DFT results

At the PBEsol level, the band of the Hf-N stretch of N bonded to two C and Hf (mixed with the rock of CH3 bonded to C; skeletal bend at N bonded to two C and Hf; the higher in wavenumber of 2 such; one mode per cell) at the reacting site before the step O-H* + O-Hf(NEtMe)3* → (O)2Hf(NEtMe)2* + HNEtMe (earlier: Hf(NEtMe)4 binds at O-H and loses NEtMe as HNEtMe) on OH-terminated amorphous SiO2 (4.1 OH nm⁻²) (1.5 nm² per periodic cell) (remark: not checked against measurements; one small patch, and a learned potential made the glass; rough, from few k-points) shows an IR band intensity per simulation cell (sum over both field directions parallel to the surface) of 4.3 km/mol.

At the rev-vdW-DF2 level, the band of the bend of H bonded to two Si (mixed with the bend of SiH bonded to two Si; the higher in wavenumber of 2 such; one mode per cell) at the reacting site after the step H* + H* → H2(g) (with both atoms from the first of two neighbouring top atoms that aren't dimerised (SiH-H and SiH-H); each site atom also has an outer H) on H:Si(001)-2×1 (2.4 nm² per periodic cell) (remark: not checked against measurements; the product may have lower forms) shows an integrated IR absorption intensity per cell, polarised along the surface normal of 0.8 km/mol.